{"formula": "Y3Si4", "sg": "Cmcm", "xc": "r2SCAN meta-GGA", "density of states within about 0.4 eV of the Fermi energy [states/eV per atom]": 0.336}
{"formula": "PtAu5Cu6", "sg": "Immm", "xc": "HSE06 hybrid DFT", "density of states within about 0.4 eV of the Fermi energy [states/eV per atom]": 0.194}
{"formula": "Sr2Ag4Zn3In", "sg": "P-4m2", "case": "neutral Zn vacancy (4-fold site), 30-atom host supercell", "xc": "DFT (PBEsol)", "remark": "doubtful: it relaxed to a cell whose proportions differ from the given one's by over 8%", "density of states within about 0.4 eV of the Fermi energy [states/eV per atom]": 0.467}
{"formula": "HfZr2In", "sg": "P4/mmm", "xc": "BEEF-vdW", "density of states within about 0.4 eV of the Fermi energy [states/eV per atom]": 0.949}
{"formula": "Ba2Pt3PdGa4", "sg": "C222", "case": "Sn substituting for Ga (site 2 of 3), 1 in 12", "xc": "HSE06 hybrid DFT", "density of states within about 0.4 eV of the Fermi energy [states/eV per atom]": 0.423}
{"formula": "TaNbW2S8", "sg": "P3m1", "case": "neutral interstitial Li, 36-atom host supercell", "xc": "rVV10", "density of states within about 0.4 eV of the Fermi energy [states/eV per atom]": 0.475}
{"formula": "NbW4CN4", "sg": "P3m1", "xc": "r2SCAN meta-GGA", "density of states within about 0.4 eV of the Fermi energy [states/eV per atom]": 0.377}
{"formula": "ZrAuAl2", "sg": "P4/mmm", "case": "neutral Al on the Au site, 32-atom host supercell", "xc": "LDA (VWN)", "density of states within about 0.4 eV of the Fermi energy [states/eV per atom]": 0.376}
{"formula": "Ta3Nb4CN6", "sg": "P3m1", "case": "As substituting for N (site 1 of 6), 4.17% As", "xc": "DFT (PBEsol)", "density of states within about 0.4 eV of the Fermi energy [states/eV per atom]": 0.272}
{"formula": "NbMoSi", "sg": "P31m", "case": "Ga substituting for Si (9-fold site), 1 in 9", "xc": "HSE06 hybrid DFT", "density of states within about 0.4 eV of the Fermi energy [states/eV per atom]": 0.351}
{"formula": "Pb2Sn3HgTe6", "sg": "P-1", "xc": "r2SCAN meta-GGA", "density of states within about 0.4 eV of the Fermi energy [states/eV per atom]": 0.302}
{"formula": "La2Pd4ZnAl3", "sg": "C222", "case": "neutral Zn on the Al site (4-fold site), 30-atom host supercell", "xc": "HSE06 hybrid DFT", "density of states within about 0.4 eV of the Fermi energy [states/eV per atom]": 0.569}
{"formula": "MnGaGe", "sg": "P4/nmm", "case": "Pb substituting for Ge, 25% Pb", "xc": "r2SCAN meta-GGA", "density of states within about 0.4 eV of the Fermi energy [states/eV per atom]": 0.432, "near-EF spin polarization [%]": -29.44, "net μ_spin per cell [μB]": 13.82, "largest single-site spin moment (m_max) [μB]": 3.633}
{"formula": "LaIrZn", "sg": "P31m", "xc": "r2SCAN meta-GGA", "density of states within about 0.4 eV of the Fermi energy [states/eV per atom]": 0.476}
{"formula": "Ba4AuGa", "sg": "P4/mmm", "xc": "vdW-DF-cx", "density of states within about 0.4 eV of the Fermi energy [states/eV per atom]": 0.889}
{"formula": "LaScGa2", "sg": "P4/mmm", "xc": "DFT (PBEsol)", "density of states within about 0.4 eV of the Fermi energy [states/eV per atom]": 0.624}